DFT results

| Compound | Functional | Remark | Result |
|---|---|---|---|
| reaction [Hf(OH)₂(H₂O)₆]²⁺ ⇌ [Hf(OH)₃(H₂O)₄]⁺ + H₂O + H⁺ in aqueous solution | ωB97M-V/SMD//B3LYP-D4 with 12 explicit outer waters | this method missed its lab check; the method's mean absolute error on like measurements is 1.6 log units | acid dissociation constant (pKa) at 25 °C 2.4; standard-state reaction Gibbs free energy (25 °C) 13.8 kJ/mol |
| deprotonation of [SbCl₂(OH)(H₂O)] to [SbCl₂(OH)₂]⁻ and H⁺ in aqueous solution | ωB97M-V/SMD//B3LYP-D4 with 12 explicit outer waters | this method missed its lab check; the method's mean absolute error on like measurements is 1.6 log units | acid dissociation constant (pKa) at 25 °C 1.0; standard-state reaction Gibbs free energy (25 °C) 5.8 kJ/mol |
| H⁺ release from aqueous [GaCl₂(H₂O)₄]⁺ with elimination of H₂O to form dissolved [GaCl₂(OH)(H₂O)₂] | PBE0-D3(BJ)/SMD//B3LYP-D4 with 12 explicit outer waters | the same calculation in ωB97M-V/SMD missed its lab check; the method's mean absolute error on like measurements is 2.2 log units | acid dissociation constant (pKa) at 25 °C -0.7 |
| deprotonation of [Pt(OH)₄(H₂O)₂] to [Pt(OH)₅(H₂O)]⁻ and H⁺ in aqueous solution | PBE0-D3(BJ)/SMD//B3LYP-D4 with 12 explicit outer waters | the same calculation in ωB97M-V/SMD missed its lab check; the method's mean absolute error on like measurements is 2.2 log units | acid dissociation constant (pKa) at 25 °C 4.3 |